{"compound": "beta-trisilicon tetranitride", "space_group": "P6_3/m, No. 176", "method": "MACE-MPA-0+D3(BJ) (machine-learned potential)", "total-energy difference E − E_P31c [meV atom⁻¹]": -8.99}